Calculated properties

Si3GeS4Se4 (P1) was studied in SevenNet-l3i5+D3(BJ) (machine-learned potential), where its V/N equals 24.4 A^3/atom.